Computed values

bixbyite yttrium oxide, (v_Y + Hf_Y) complex, charge -1, spin 1/2, on the Y site with 6 O at a mean 2.28 Å and the Y site with 6 O at a mean 2.28 Å, about C1 symmetry, nucleus: Y with 6 O at 2.11 to 2.40 Å, 2.4 Å from the atom with the most spin | r2SCAN on HSE06 geometries (remark: this charge is never the stable one; the isotropic part lacks core polarization) | A_iso(⁸⁹Y): 5.40 MHz | axial component b of the ⁸⁹Y hyperfine tensor (where A∥ = a + 2b): -0.88 MHz